We ran r²SCAN+rVV10 on the reaction SiH2Cl2(g) → SiH2Cl* + Cl* (dissociative adsorption; the two halves go to the two atoms of one dimer) at whichever two nearby dimer atoms give the lowest path (bare Si and bare Si) on clean strained Si(001)-(2×1), ε∥ = −1.5% (2.29 nm² slab cell) and found that its TS distance between the two Si atoms that become bonded is 2.83 angstrom, its TS distance between the Cl and Si atoms that become bonded is 2.33 angstrom, its R(Si-Cl) in the transition-state geometry, bond broken is 2.21 angstrom and its lower bound on the imaginary mode frequency at the first-order saddle point is 58 1/cm. When TeCl(NCO)⁻(g) → Te(NCO)⁻(g) + Cl(g) is calculated with ωB97M-V//ωB97X-D3(BJ) (remark: not checked against measurements), the ΔE_diss(0 K) is 2.75 eV. When the homogeneous gas-phase silylation step Ga(CH3)3 + SiH2Cl2 → Ga(SiHCl2)(CH3)2 + CH4 is calculated with transition-state theory with Eckart tunneling on PW6B95-D3(BJ)//ωB97X-D3(BJ) (remark: not checked against measurements), the log10(k∞/cm³ molecule⁻¹ s⁻¹) at 100 °C is -32.4, the log10(k∞/cm³ molecule⁻¹ s⁻¹) at 200 °C is -28.7, the log10(k∞/cm³ molecule⁻¹ s⁻¹) at 300 °C is -26.2 and the log10(k∞/cm³ molecule⁻¹ s⁻¹) at 400 °C is -24.4. We ran HISS on a regular O atom near the interface of amorphous Al2O3 on bixbyite In2O3(001) (0.0 Å into the amorphous Al2O3 from interface 2, total charge +1, reaction: O-H → H on another O, sought towards the channel's middle) (remark: one path at one site in one model; the products have a lower arrangement; not checked against measurements) and found that its reverse energy barrier is 0.96 eV and its ΔE_rxn is -0.81 eV.